1. a-SiO₂ slab with a surface OH concentration of 4.1 per nm², reaction O-H* + InMe3 → O-InMe2* + CH4 (first ligand exchange), 1.45 nm² cell: r2SCAN+rVV10 (remark: one patch of a glass that a learned potential made) zero-point vibrational energy (ZPVE) correction to the barrier from the adsorbed state -0.11 eV, zero-point correction to E_TS − E(separated reactants) -0.06 eV, zero-point energy correction to the adsorption energy before reaction 0.05 eV, ΔE_ZPE of reaction, separated products minus separated reactants 0.01 eV
2. Si(111), with one H on each top Si atom, etch step (*Si)Ge(OH)3 + HCl(g) → *SiH + GeCl(OH)3(g) (HCl breaking the last Ge-Si back bond), 1.15 nm² cell: r2SCAN+rVV10 zero-point contribution to the activation barrier measured from the adsorbed reactant -0.05 eV, zero-point energy difference, transition state minus isolated reactants 0.01 eV, ZPE correction to the reactant adsorption energy 0.06 eV, zero-point vibrational energy (ZPVE) correction to the reaction energy, with reactants and products at infinite separation 0.03 eV
3. H-covered Si0.5Ge0.5(001)-2×1, strained to the lattice of Si (−2.0%), reaction H* + H* → H2(g) (recombinative desorption) at the two atoms of one dimer (Si-H and Si-H), 2.36 nm² cell: r2SCAN+rVV10 (remark: one random arrangement of the alloy) ZPE correction to E_a -0.10 eV, zero-point energy correction to the reaction energy to the separated products -0.16 eV